Calculated properties

The band of the antisymmetric Mo-C stretch of C bonded to Mo and O (the lower in wavenumber of 2 such; 2 modes per cell) at the reacting site after the step Mo(CO)6 → Mo(CO)5* + CO on HfO2(-111) (monoclinic, hydroxylated, terminal OH 2.3/nm², bridging OH 2.3/nm²) (cell area 1.3 nm²) was studied in r2SCAN+rVV10 (remark: such values missed their lab check in r2SCAN+rVV10; the product may have lower forms), where its harmonic wavenumber of the band's lowest mode equals 360 cm-1 and its harmonic wavenumber of the band's highest mode equals 366 cm-1.
The band of the antisymmetric C-H stretch of CH3 bonded to O (2 modes per cell) at the reacting site after the step O-H* + SiMe3(OMe) → O-SiMe2(OMe)* + CH4 on α-cristobalite SiO2(101) with 4.9 single silanols per nm² (1.6 nm² cell) was studied in r2SCAN+rVV10 (remark: such values missed their lab check in r2SCAN+rVV10; the product may have lower forms), where its harmonic wavenumber of the band's lowest mode equals 3087 cm-1, its harmonic wavenumber of the band's highest mode equals 3109 cm-1, its harmonic wavenumber (as seen by a field normal to the surface) equals 3104 cm-1 and its harmonic wavenumber (as seen by a field parallel to the surface) equals 3092 cm-1.
The band of the antisymmetric deformation of SiH3 bonded to Si (2 modes per cell) at the reacting site after the step Si2H6(g) → Si2H5* + H* (at two bonded surface atoms (bare Si and bare Ge)) on (110)-oriented silicon with hydrogen surface termination outside the reaction site (cell area 1.3 nm²) was studied in r2SCAN+rVV10 (remark: the product may have lower forms), where its harmonic wavenumber of the band's lowest mode equals 941 cm-1, its harmonic wavenumber of the band's highest mode equals 952 cm-1, its harmonic wavenumber (as seen by a field normal to the surface) equals 941 cm-1 and its harmonic wavenumber (as seen by a field parallel to the surface) equals 948 cm-1.
The band of the rock of NH2 bonded to Si (2 modes per cell) at the reacting site before the step N-HfCl(NH2)2* + NH3 → N-Hf(NH2)3* + HCl (earlier: HfCl4 binds at N-H and loses Cl as HCl, then NH3 replaces the grafted group's Cl with NH2, releasing HCl (twice)) on β-Si3N4(0001) (NH2: 6.0 nm⁻², NH: 6.0 nm⁻²) (cell area 1.5 nm²) was studied in r2SCAN+rVV10 (remark: such values missed their lab check in r2SCAN+rVV10), where its harmonic wavenumber of the band's lowest mode equals 899 cm-1 and its harmonic wavenumber of the band's highest mode equals 923 cm-1.